Crystal  System  Method  Remark  Upper-limit estimate of log10(k∞ / s⁻¹) at T = 200 °C  Upper-limit estimate of log10(k∞ / s⁻¹) at T = 300 °C  Upper-limit estimate of log10(k∞ / s⁻¹) at T = 400 °C
gas-phase reaction InCl2(hfac) → InCl2 + hfac  hfac: hexafluoroacetylacetonato  a collision-limit estimate on ωB97M-V//PBE0-D3(BJ)  not checked against measurements  -19.6  -12.5  -7.5